Computed values

[r²SCAN] Y8Si [Pbcm, #57]: heat of formation = -0.18 eV atom⁻¹